## Ti3Se in Cmcm
MACE-MPA-0 (machine-learned potential) results
bulk modulus B0: 139 GPa